Calculated properties

cyclo-CH(SiCl3)CHCHCHCH adsorbed on the Ni/Si-terminated NiSi(111) surface by r²SCAN+rVV10//rev-vdW-DF2 (remark: the same calculation in rev-vdW-DF2 missed its lab check) → adsorption energy (negative if bound) -2.27 eV, formation energy (against HCl(g), SiH4(g), CH4(g) and H2(g)) 1.81 eV
NH3 on the bare GaSb(110) surface, molecularly adsorbed at 0.63 per nm² by ωB97M-V//r²SCAN+rVV10 (remark: the same calculation in r2SCAN+rVV10 missed its lab check) → adsorption energy (negative if bound) -1.24 eV
SiBr4 adsorption on OH- and H-covered Si(100)-2×1, one OH and one H per dimer, all OH on the same side of the row, molecularly adsorbed at 0.85 per nm² by ωB97M-V//r²SCAN+rVV10 (remark: not checked against measurements) → adsorption energy (negative if bound) -0.53 eV
phenol adsorbed on TiN(111), with a full layer of NH in the places of the next N, molecularly adsorbed at 1.08 per nm² by r²SCAN+rVV10 (remark: not checked against measurements; an idealized termination) → adsorption energy (negative if bound) -0.60 eV
GaMe3 adsorbed on fluorinated anatase TiO2(101), with 5.2 terminal F and 5.2 bridging F per nm², molecularly adsorbed at 0.86 per nm² by RPBE-D3//r²SCAN+rVV10 (remark: not checked against measurements; the gap nearly closes, so it's sensitive to the cell and method) → adsorption energy (negative if bound) -0.44 eV
EtCpH adsorbed on Si-terminated IrSi(011) (axes b < a < c), EtCpH: 1-ethylcyclopentadiene by optB88-vdW//rev-vdW-DF2 (remark: the same calculation in rev-vdW-DF2 missed its lab check) → adsorption energy (negative if bound) -1.88 eV, formation energy (against CH4(g) and H2(g)) 5.21 eV
H2S adsorbed on hydroxylated MgO(111), with 13.1 bridging OH per nm², molecularly adsorbed at 1.09 per nm² by RPBE-D3//r²SCAN+rVV10 (remark: not checked against measurements) → adsorption energy (negative if bound) -0.41 eV
W(CO)6 adsorption complex on clean Mo(110), molecularly adsorbed at 0.89 per nm² by vdW-DF2 (remark: the same calculation in r2SCAN+rVV10 missed its lab check; partly dissociated, with a bond stretched by over 18%) → adsorption energy (negative if bound) -2.16 eV
vinyltrimethylsilane adsorbed on α-cristobalite SiO2(101) with 4.9 single silanols per nm², molecularly adsorbed at 0.61 per nm² by r²SCAN+rVV10 (remark: this method missed its lab check) → adsorption energy (negative if bound) -0.62 eV
SiH3(NMe2) adsorbed on Ru(0001), with a quarter layer of O in hcp hollows (2×2), molecularly adsorbed at 0.99 per nm² by r²SCAN+rVV10 (remark: not checked against measurements; at best metastable, as a reacted form is lower in r2SCAN+rVV10) → adsorption energy (negative if bound) -1.30 eV
SiMe3(OMe) adsorbed on β-Si3N4(0001) with 6.0 F and 6.0 NH per nm², molecularly adsorbed at 0.67 per nm² by RPBE-D3//r²SCAN+rVV10 (remark: not checked against measurements) → adsorption energy (negative if bound) -0.44 eV
Cl adatom on Rh(111) precovered with 9.9 O atoms per nm², supercell area of 1.01 nm² by rev-vdW-DF2 (remark: this method missed its lab check on clean surfaces; the layer rearranges into a higher form than its reference, and a lower one may exist; the search may have missed a lower arrangement of the layer) → adsorption energy (negative if bound) -2.24 eV, change in adsorption energy from the clean surface (positive if weaker) 1.36 eV
Si3H8 adsorbed on the (131) surface of C54-phase TiSi2 with mixed Si/Ti termination (lattice parameters a < b < c) by optB88-vdW//rev-vdW-DF2 (remark: the same calculation in rev-vdW-DF2 missed its lab check) → adsorption energy (negative if bound) -1.89 eV, formation energy (against SiH4(g) and H2(g)) -1.69 eV
methanol adsorbed on clean Co(0001), molecularly adsorbed at 1.19 per nm² by r²SCAN+rVV10 (remark: this method missed its lab check) → adsorption energy (negative if bound) -0.70 eV
HN(CH3)2 adsorbate on the Si termination of hexagonal MoSi2(10-11) by RPBE//rev-vdW-DF2 (remark: the same calculation in rev-vdW-DF2 missed its lab check) → adsorption energy (negative if bound) -0.43 eV, formation energy (against CH4(g), NH3(g) and H2(g)) 1.76 eV
hexafluorobutadiene adsorbed on fluorinated monoclinic HfO2(001), with 7.6 bridging F per nm², molecularly adsorbed at 0.95 per nm² by HSE06-D3//r²SCAN+rVV10 (remark: not checked against measurements; one of several forms of this termination; the surface is metastable, as it has a lower form; at best metastable, as a reacted form is lower in r2SCAN+rVV10) → adsorption energy (negative if bound) -0.53 eV
SiHMe3 adsorbed on hydroxylated monoclinic ZrO2(-111), with 4.5 bridging OH per nm², molecularly adsorbed at 0.75 per nm² by rev-vdW-DF2//r²SCAN+rVV10 (remark: not checked against measurements) → adsorption energy (negative if bound) -0.60 eV
hydroxylated α-Al2O3(0001) (15.3 bridging OH per nm²) with adsorbed SiCl3, molecularly adsorbed at 0.73 per nm² by rev-vdW-DF2//r²SCAN+rVV10 (remark: not checked against measurements; a bond of the surface opens) → adsorption energy (negative if bound) -0.97 eV
F atom adsorbed on bare GaP(110), at an adsorbate coverage of 0.80 per square nanometre by HSE06-D3//r²SCAN+rVV10 (remark: the same calculation in r2SCAN+rVV10 missed its lab check) → adsorption energy (negative if bound) -3.41 eV, adsorption energy (against half a free F2 molecule) -2.63 eV
Mo(C6H6)2 adsorbed on bare monoclinic WO3(001), coverage 0.92 per nm², intact by r²SCAN+rVV10 (remark: not checked against measurements; the gap nearly closes, so it's sensitive to the cell and method) → adsorption energy (negative if bound) -2.03 eV
AlBrCl2 adsorbate on Al3Ti(110), Al-terminated by r²SCAN+rVV10//rev-vdW-DF2 (remark: the same calculation in rev-vdW-DF2 missed its lab check) → adsorption energy (negative if bound) -2.19 eV, formation energy (against Al(s), HBr(g), HCl(g) and H2(g)) -5.31 eV
WF6 adsorbate on hydroxylated hexagonal wurtzite ZnO(10-10) with surface densities of 3.0 nm⁻² terminal OH, 3.0 nm⁻² bridging OH and 3.0 nm⁻² H2O, molecularly adsorbed at 0.75 per nm² by rev-vdW-DF2//r²SCAN+rVV10 (remark: not checked against measurements; a bond of the surface opens) → adsorption energy (negative if bound) -1.26 eV
AlMe2Cl adsorbed on AlN(0001), with NH2 on three in four of the top Al atoms and NH3 on the rest, molecularly adsorbed at 1.00 per nm² by r²SCAN+rVV10 (remark: not checked against measurements; the slab has an unscreened polarization field; counts from the monomer, though the vapour can be largely dimers) → adsorption energy (negative if bound) -1.41 eV
AlCl3 at the clean hexagonal La2O3(0001) surface, molecularly adsorbed at 0.83 per nm² by RPA+rSE@PBEsol//r²SCAN+rVV10 (remark: not checked against measurements; counts from the monomer, though the vapour can be largely dimers) → adsorption energy (negative if bound) -3.34 eV
HF/t-WSi2(112) (Si-terminated) by r²SCAN+rVV10//rev-vdW-DF2 (remark: the same calculation in rev-vdW-DF2 missed its lab check) → adsorption energy (negative if bound) -0.30 eV
cyclo[CH2CH2CH2CH2CH2] adsorbed on Mo/N-terminated β-Mo2N(001) by rev-vdW-DF2 (remark: this method missed its lab check) → adsorption energy (negative if bound) -0.63 eV, formation energy (against CH4(g) and H2(g)) 2.83 eV
atomic Cl adsorbed on Ge(111), with one H on each top Ge atom, coverage 0.80 per nm² by RPBE-D3//r²SCAN+rVV10 (remark: not checked against measurements; at best metastable, as a reacted form is lower in r2SCAN+rVV10; a bond of the surface opens) → adsorption energy (negative if bound) -1.41 eV, adsorption energy (against half a free Cl2 molecule) -0.11 eV
I adsorbed on the Al/Ni-terminated (110) surface of NiAl with 10.7 preadsorbed O atoms per nm², supercell area of 0.94 nm² by RPBE//rev-vdW-DF2 (remark: the same calculation in rev-vdW-DF2 missed its lab check on clean surfaces; the surface itself rearranges) → adsorption energy (negative if bound) -1.64 eV, change in adsorption energy from the clean surface (positive if weaker) 0.50 eV
CH2NH adsorbed on Al-terminated theta-CuAl2(001) by optB88-vdW//rev-vdW-DF2 (remark: the same calculation in rev-vdW-DF2 missed its lab check) → adsorption energy (negative if bound) -2.59 eV, formation energy (against CH4(g), NH3(g) and H2(g)) -0.24 eV
O adatom on clean Pd(111), at an adsorbate coverage of 0.95 per square nanometre by rev-vdW-DF2 (remark: the same calculation in r2SCAN+rVV10 missed its lab check) → adsorption energy (negative if bound) -4.55 eV, adsorption energy (against half a free O2 molecule) -1.47 eV
Ni(iPr-amd)2 adsorbed on Si-terminated NiSi2(111), iPr-amd: N,N'-diisopropylacetamidinate by r²SCAN+rVV10//rev-vdW-DF2 (remark: the same calculation in rev-vdW-DF2 missed its lab check) → adsorption energy (negative if bound) -3.35 eV, formation energy (against Ni(s), CH4(g), NH3(g) and H2(g)) 13.49 eV
Hf(NMe2)4 adsorbed on Si0.5Ge0.5(100)-(2×1), with one Cl on each dimer atom, molecularly adsorbed at 0.82 per nm² by rev-vdW-DF2//r²SCAN+rVV10 (remark: not checked against measurements; one random arrangement of the alloy; at best metastable, as a reacted form is lower in r2SCAN+rVV10) → adsorption energy (negative if bound) -0.49 eV